Computed values

Formula; Space group; Functional; Result
PuTc2Ge2C; P4/mmm; r2SCAN; "unscreened plasma frequency 2.73 eV; rms electron group velocity at E_F 2.00 ×10⁵ m/s; product of resistivity and mean free path 19.4 ×10⁻¹⁶ Ω m²; lowest Drude plasma frequency 2.36 eV; plasma frequency along the direction where it is highest 3.35 eV; ρλ product along the best axis 13.2 ×10⁻¹⁶ Ω m²"
Tb3Ni6Ga2; Im-3m; r2SCAN; "unscreened plasma frequency 2.13 eV; rms electron group velocity at E_F 1.91 ×10⁵ m/s; product of resistivity and mean free path 23.2 ×10⁻¹⁶ Ω m²"